Within RPA@r2SCAN, bcc Sn (#229) is found to have an E − E(diamond structure) of 135.9 meV per atom.